Simulation summary

Mg3Pt6CoNi2 (space group C2/m) / rev-vdW-DF2 / N(E) within ~0.4 eV of EF: 0.889 states/eV per atom / spin polarization near EF: -34.25 % / maximum atom-resolved spin moment: 1.842 Bohr magnetons
Na3LiCl2I2 (space group C2) / HSE06+BSE / EB of the lowest-lying direct exciton: 0.827 eV / energy of the first bright exciton: 4.002 eV / real part of the complex refractive index at 589 nm with excitonic effects: 1.824